DFT results

Q: What does PET-OMAD-S+D3(BJ) (machine-learned potential) give for trigonal SSeZr [P3m1, trigonal]?
A: The formation enthalpy is -1.5 eV/atom.

Q: What does WC give for GaAlNP [Pmn21] (remark: doubtful: it includes the strain energy of another functional's geometry)?
A: The formation enthalpy is -0.5 eV/atom.

In experiments on TaC (Fm-3m), the formation enthalpy is -146.5 kJ/mol (298 K).
Q: What does r²SCAN+SOC give for WC-type tantalum carbide [P-6m2, hexagonal] (remark: doubtful: it includes the strain energy of another functional's geometry)?
A: The formation enthalpy is -0.3 eV/atom.

Measurements on InI (Cmcm) find a formation enthalpy of -27.8 kcal/mol (298 K).
Q: What does BLYP give for orthorhombic indium(I) iodide (InI) [Cmcm, orthorhombic] (remark: doubtful: it includes the strain energy of another functional's geometry)?
A: The formation enthalpy is -0.5 eV/atom.

Task: estimate the PBE result for rhombohedral ordered Ga0.5Al0.5N [R-3m, rhombohedral] (remark: doubtful: it includes the strain energy of another functional's geometry).
Answer: formation enthalpy -0.6 eV/atom

Task: estimate the r2SCAN result for trigonal O8Sn3Ti [P3m1, trigonal] (remark: doubtful: it includes the strain energy of another functional's geometry).
Answer: formation enthalpy -1.8 eV/atom

Q: What does WC give for monoclinic Al2GeO7Si [Cm, monoclinic] (remark: doubtful: it includes the strain energy of another functional's geometry)?
A: The formation enthalpy is -2.6 eV/atom.

Task: estimate the PBE result for tetragonal platinum dibismuthide (PtBi2) [I4/mmm, tetragonal] (remark: doubtful: it includes the strain energy of another functional's geometry).
Answer: formation enthalpy -0.1 eV/atom